Computed values

MnP-type PdGe (Pnma)
functional: PBE
density of states N(E) averaged over approximately E$_{F}$ ± 0.2 eV: 0.304 states/eV per atom

β′-ZnAg (Pm$\bar{3}$m, No. 221), +1% axial strain along [111] at fixed cross-section
functional: WC
density of states N(E) averaged over approximately E$_{F}$ ± 0.2 eV: 0.252 states/eV per atom
mean Fermi speed: 13.99 10⁵ m/s

tantalum niobium nitride TaNb$_{2}$N$_{3}$ (Amm2, No. 38)
functional: r2SCAN
remark: doubtful
density of states N(E) averaged over approximately E$_{F}$ ± 0.2 eV: 0.054 states/eV per atom

lanthanum chromium vanadium oxide La$_{2}$CrVO$_{6}$ (P4/mmm, No. 123)
functional: PBE
remark: doubtful
density of states N(E) averaged over approximately E$_{F}$ ± 0.2 eV: 0.442 states/eV per atom
spin polarization P close to the Fermi level: 19.20 %
maximum local spin moment: 2.159 Bohr magnetons

monoclinic BaBiO3 (C2/m), +3% biaxial strain in the (100) plane, other dimensions held
functional: PBE+D3(BJ)
density of states N(E) averaged over approximately E$_{F}$ ± 0.2 eV: 0.051 states/eV per atom
strain energy E$_{s}$: 23.01 meV atom⁻¹
mean biaxial stress (tension positive): 6.621 GPa

iron indium aluminum boride Fe$_{4}$InAlB$_{4}$ (Cmmm, No. 65)
functional: LAK
remark: not the ground state
density of states N(E) averaged over approximately E$_{F}$ ± 0.2 eV: 0.244 states/eV per atom
spin polarization P close to the Fermi level: -16.26 %
maximum local spin moment: 1.702 Bohr magnetons

elemental barium-I
functional: PBEsol
density of states N(E) averaged over approximately E$_{F}$ ± 0.2 eV: 1.213 states/eV per atom
mean Fermi speed: 4.013 10⁵ m/s
G$_{H}$: 6.41 GPa
E$_{Hill}$: 15.63 GPa
stiffness matrix element C11: 12.87 GPa
stiffness matrix element C12: 7.47 GPa
lab value: shear modulus 4.9 GPa (bcc), Young's modulus 12.4 GPa (BCC, 298 K), C11 12.6 GPa (single crystal), C12 8 GPa (single crystal)

Ga$_{2}$NP (P$\bar{6}$m2, No. 187), with the lattice vectors of Al$_{2}$NP
functional: PBE+rVV10L
remark: doubtful
density of states N(E) averaged over approximately E$_{F}$ ± 0.2 eV: 0.055 states/eV per atom

PdPt$_{3}$GeSi$_{3}$ (Pm, No. 6)
functional: LAK
density of states N(E) averaged over approximately E$_{F}$ ± 0.2 eV: 0.216 states/eV per atom

Ni2CuSn (Fm-3m)
functional: PBEsol+SOC
density of states N(E) averaged over approximately E$_{F}$ ± 0.2 eV: 0.573 states/eV per atom
mean Fermi speed: 5.959 10⁵ m/s

B2NSb (P3m1)
functional: PBE
density of states N(E) averaged over approximately E$_{F}$ ± 0.2 eV: 0.238 states/eV per atom
mean Fermi speed: 4.266 10⁵ m/s

NiFe intermetallic (Pm$\bar{3}$m, No. 221)
functional: r2SCAN
density of states N(E) averaged over approximately E$_{F}$ ± 0.2 eV: 1.203 states/eV per atom
mean Fermi speed: 3.377 10⁵ m/s
spin polarization P close to the Fermi level: -78.32 %
maximum local spin moment: 2.985 Bohr magnetons
lab value: Fe0.5Ni0.5 (alloy, Fm-3m): ordered moment 2.6 μB (for Fe, neutron diffraction and magnetometry)

TaWIr$_{2}$ intermetallic (P4/mmm, No. 123)
functional: r2SCAN
density of states N(E) averaged over approximately E$_{F}$ ± 0.2 eV: 0.583 states/eV per atom
mean Fermi speed: 6.528 10⁵ m/s

hafnium vanadium selenide HfVSe$_{4}$, two-dimensional structure, uniaxial ε = +0.5% along the shortest lattice translation
functional: PBEsol
density of states N(E) averaged over approximately E$_{F}$ ± 0.2 eV: 0.464 states/eV per atom
spin polarization P close to the Fermi level: 74.77 %
maximum local spin moment: 1.137 Bohr magnetons
strain energy E$_{s}$: 0.168 meV atom⁻¹
uniaxial stress (tension positive): 0.328 N/m

iron monotelluride, two-dimensional structure
functional: PBE
remark: doubtful
density of states N(E) averaged over approximately E$_{F}$ ± 0.2 eV: 0.520 states/eV per atom
spin polarization P close to the Fermi level: 13.52 %

Zr$_{2}$CN (R$\bar{3}$m, No. 166), (0001) in-plane biaxial strain of +1%
functional: LAK
density of states N(E) averaged over approximately E$_{F}$ ± 0.2 eV: 0.238 states/eV per atom
mean Fermi speed: 8.552 10⁵ m/s